Task: estimate the r2SCAN result for Nb2NiRh3 [Cmmm].
Answer: optical reflectivity R at 450 nm 64 %, optical reflectivity R at 550 nm 63 %, optical reflectivity R at 633 nm 62 % and optical reflectivity R at 650 nm 62 %